DFT results

compound  functional  shortest bond from adsorbate C to surface Ir [Å]  longest C-C bond length within the adsorbate [Å]  longest C-H bond length within the adsorbate [Å]
CHCHCHCHC(ads) on Ir(111)  rev-vdW-DF2  2.00  1.48  1.10